Task: estimate the r2SCAN result for Cs2KRbAg2P2 (space group Pm).
Answer: mean distance from Ag to its 2 nearest neighbours 2.448 Å

Q: What does HSE06 give for Ag2CdGeS2Te2 (space group #5)?
A: The mean distance from Ag to its 2 nearest neighbours is 2.567 Å.

Q: What does PBEsol give for Ag2AuF6Na3 (space group #12)?
A: The mean distance from Ag to its 2 nearest neighbours is 2.057 Å and the mean distance from Au to its 2 nearest neighbours is 1.985 Å.

Task: estimate the HSE06 result for Ag2AlInS2Se2 (space group #5).
Answer: mean distance from Ag to its 2 nearest neighbours 2.586 Å